H interstitial near the Al2O3/GaN(0001) interface, 0.8 Å into the GaN from interface 2, the N face, (000-1), of GaN against Al2O3, bonded to 1 N at charge +1, bonded to 3 Al at charge -1
functional: hybrid DFT (HSE06)
remark: one site in one model; a metastable level; the H stays a proton, with its electrons on the stack's own atoms; its depth differs with its charge; this method missed its lab check
transition level above valence band of GaN (0/-1): 1.32 eV
transition level below conduction band of GaN (0/-1): 1.89 eV
transition level above valence band of amorphous Al2O3 (0/-1): 2.77 eV
transition level below conduction band of amorphous Al2O3 (0/-1): 2.67 eV

near-interface N-Ga3 dangling bond for SiO2 on GaN(1-100), 1.0 Å into the GaN from interface 1
functional: DFT (r2SCAN)
remark: one site in one model; the same calculation in HSE06 failed its lab check on Si and SiC
transition level above valence band of GaN (0/-1): 0.88 eV

N vacancy in the interfacial region of pseudomorphic Al0.25Ga0.75N on GaN(0001), 1.6 Å into the GaN from interface 1, the Ga face, (0001), of GaN against Al0.25Ga0.75N, at a site bonded to 4 Ga
functional: hybrid DFT (HSE06)
remark: one site in one model; a metastable level; this method missed its lab check
transition level above valence band of GaN (+3/+2): 0.50 eV
transition level below conduction band of GaN (+3/+2): 2.71 eV
transition level above valence band of Al0.25Ga0.75N (+3/+2): 0.73 eV
transition level below conduction band of Al0.25Ga0.75N (+3/+2): 2.99 eV
transition level above valence band of GaN (+2/+1): 0.41 eV
transition level below conduction band of GaN (+2/+1): 2.80 eV

Ga dangling bond (backed by three N) with Si in place of the Ga near the interface of Si3N4 on the polar faces of GaN, 0.6 Å into the GaN from interface 1, the Ga face, (0001), of GaN against Si3N4
functional: DFT (r2SCAN)
remark: one site in one model; the defect moves or rebonds away from this site; a nearby site is lower; its depth differs with its charge; the same calculation in HSE06 missed its lab check
transition level above valence band of GaN (+2/+1): 1.13 eV